Simulation summary

formula	symmetry	case	lab value	theory	result
SrCrF6	R-3m	-	-	DFT-PBEsol	bulk modulus 64 GPa
GeBi2Te4	R-3m	R-3m order with 40% unlike pairs	GeBi2Te4 (R-3m): band gap = 0.2 eV (0 K)	mTASK	calculated band gap 1.09 eV